First-principles data

Within HSE06, the (Mg_B + Si_B) complex in hexagonal boron nitride (at the measured lattice, charge +1, spin 1/2, about C1 symmetry, nucleus: B with 3 N at 1.43 to 1.44 Å, 1.43 Å from the atom with the most spin) (remark: in a test radical the isotropic part was over 25% off the all-electron value) is found to have a principal ¹¹B hyperfine value (smallest in size) of -10.5 MHz, a principal ¹¹B hyperfine value (middle in size) of -22.9 MHz, a principal ¹¹B hyperfine value (largest in size) of -25.9 MHz and a core-polarization part of the isotropic ¹¹B hyperfine coupling of 0.90 MHz. Within HSE06, the (B_C + Be_Si) complex in 4H-carborundum (4H polytype, charge -2, spin 1/2, on the hexagonal site of Si and the quasi-cubic site of C, about Cs symmetry, nucleus: B with 3 Si at 1.91 Å and 1 Be at 2.12 Å, part of the defect and with the most spin) (remark: in a test radical the isotropic part was over 25% off the all-electron value) is found to have a principal ¹¹B hyperfine value (smallest in size) of 41.8 MHz, a principal ¹¹B hyperfine value (middle in size) of 41.9 MHz, a principal ¹¹B hyperfine value (largest in size) of 135 MHz and a core-polarization part of the isotropic ¹¹B hyperfine coupling of -39.3 MHz.